DFT results

According to DFT (PBEsol), the V2Cr2GaSe8(110) surface (space group Imm2, No. 44) (10.1 Å thin film) has a calculated energy gap of 0.0 eV.

According to r2SCAN meta-GGA, NaZnCdInS4 (space group Cm, No. 8) has a cell volume per atom of 24 Å3/atom.

According to HSE06 hybrid DFT, Sr3CaPd4Cu2Ge6 (space group Cm, No. 8) has a calculated energy gap of 0.0 eV.

According to r2SCAN meta-GGA, BaMn3As3 (space group P63/m) (remark: doubtful: it relaxed to a cell whose proportions differ from the given one's by over 8%) has a polycrystalline shear wave velocity of 1.930 km/s and a θD^el of 225.9 K.

At the HSE06 hybrid DFT level, a neutral In vacancy defect (next to 6 As) in In3PAs2 (space group P-3m1, No. 164) (24 atoms per supercell) shows a density of states within about 0.4 eV of the Fermi energy of 0.454 states/eV per atom.

When HfN (Fm-3m) is measured, the work function is 3.7 eV. According to r2SCAN meta-GGA, the HfN(10-10) surface (space group P6_3/mmc, No. 194) (5.4 Å thin film) has a WF of 4.0 eV.

According to SevenNet-l3i5 (machine-learned potential), In6N3PAs2 (space group P31m, No. 157) has a lowest zone-centre optic mode frequency (negative when imaginary) of 52.82 1/cm.

At the HSE06 hybrid DFT level, the HgZn4S2Te3(11-20) surface (space group R3m, No. 160) (8.3 Å thin film) shows a calculated energy gap of 2.2 eV.